Simulation summary

protonolysis reaction ZnCl2(g) + CH3OH(g) → Zn(CH3O)Cl(g) + HCl(g) | ωB97X-D3(BJ) | Zn-O distance (new bond in the first product): 1.76 Å | Zn-O Mayer bond order (new bond in the first product): 0.98 | Hirshfeld charge on the Zn in the first product: 0.60 e | H-Cl distance (new bond in the second product): 1.28 Å | H-Cl Mayer bond order (new bond in the second product): 0.99
intermediate in the aqueous cleavage of the Zn-O bond of Zn(OH)(H2O)2-OIn(OH)2(H2O) (a cluster model of an oxide of In, Ga, Zn or Sn, such as IGZO or ITO) by HCl, 3 further explicit waters, etchant at 1 mol/L, its parts already together, a path on which the metal first binds the new group; at this point: with the bond whole and a new group other than water on the metal | B3LYP-D4/C-PCM | Zn-O distance (bond to the leaving group): 2.001 Å | Zn-Cl distance (new bond): 2.235 Å | angle between the new bond and the bond to the leaving group: 117 degrees
gaseous Zn(thd)2, thd: 2,2,6,6-tetramethyl-3,5-heptanedionato | PBE0-D3(BJ) | Zn-O distance (centre to ligand): 1.931 Å | intrinsic atomic orbital charge on the central Zn: 1.53 e | Bader charge on the central Zn: 1.39 e
gaseous Zn(dmae)⁺, singlet, cation of: (2-dimethylaminoethoxo)zinc | ωB97X-D3(BJ) (remark: the ion is at best metastable) | Zn-O distance: 1.800 Å | Zn-N distance: 1.997 Å | N-Zn-O angle: 100 degrees